Within HSE06 on r²SCAN geometries, the recoil ejection of Br from the surface of amorphous HfO2 after 0.8 per nm² O-to-2 Br replacements on the bare surface (kick along the outward normal to the Br atom, which has 2 Br-Hf bonds to the surface and lies 0.40 Å below the highest atom, 1.19 nm² cell at 0 K) (remark: not checked against measurements; a learned potential made the glass) is found to have a frozen-atom removal energy (to take neutral Br far away with every atom frozen) of 5.09 eV.